compound & theory & remark & electron barrier from the lower sheet into the upper [eV] \\
\hline
TiNBr on SnSe2 & r²SCAN+rVV10 with HSE06 band edges & - & -0.283 \\
PtO$_2$/HfS$_3$ heterobilayer & r²SCAN+rVV10 with HSE06 band edges & - & -0.086 \\
PtSeTe/WS$_2$ heterobilayer & r²SCAN+rVV10 with HSE06 band edges & - & 0.042 \\
WSTe on PtS2 & r²SCAN+rVV10 with HSE06 band edges & unreliable, as it has next to no gap & 1.149 \\
PtSeS/Mo$_x$W$_{1-x}$S$_2$ (x = 0.75) heterobilayer & r²SCAN+rVV10 with HSE06 band edges & - & -0.511 \\
GaS/Sb$_2$Te$_3$ heterobilayer & r²SCAN+rVV10 with HSE06 band edges & - & 0.960 \\
Mo$_x$W$_{1-x}$Te$_2$ (x = 0.25)/WTeSe heterobilayer & r²SCAN+rVV10 with HSE06 band edges & - & 0.256 \\
In2Se3-tet/SiH heterobilayer & r²SCAN+rVV10 with HSE06 band edges & - & -1.357 \\